Simulation summary

## InGaZnO₄ in the amorphous phase, Ga atom (bonded to 4 O; 3.19 Å from the defect) at interstitial H (charge -1; as a hydroxyl; nearest metals Zn at 2.3 Å, Ga at 2.5 Å, Zn at 2.8 Å, Ga at 2.9 Å and Ga at 3.2 Å)
LAK on r2SCAN geometries results
remark: such values missed their lab check; a learned potential made the glass; it may ionize in a larger cell; metals trap two of the electrons, and in HSE06 such forms are almost never as stable as charge +1; includes a lasting rearrangement of the glass
gallium-71 quadrupolar coupling C_Q: -14.7 MHz